Simulation summary

Tl3SbSe3 in R3m by DFT-PBEsol → elastic constant C13 18.95 GPa, elastic constant C33 29.59 GPa, elastic constant C44 8.70 GPa, Poisson's ratio (Hill average) 0.328, longitudinal speed of sound in a polycrystal 2.090 km/s, transverse speed of sound in a polycrystal 1.057 km/s